Computed values

hybrid DFT (HSE06) gives Sn2GeO6 (P2_1/c, monoclinic) a calculated E_g^dir of 3.27 eV and a calculated fundamental gap including spin–orbit effects of 3.27 eV.
DFT (r2SCAN) predicts that Be3WN4 (P-3m1, trigonal) has a calculated E_g^dir of 3.39 eV and a calculated fundamental gap including spin–orbit effects of 3.31 eV.
r2SCANh predicts that sulvanite (Cu3VS4) has a calculated E_g^dir of 2.20 eV, a crystal density of 3.91 g/cm³ and an energy relative to competing phases of -114 meV/atom. As measured, Cu3VS4 (P-43m) has a density of 3.86 g/cm³ (sulvanite).
hybrid DFT (HSE06) gives Sr3AsBr3 (Pm-3m) a calculated E_g^dir of 2.29 eV.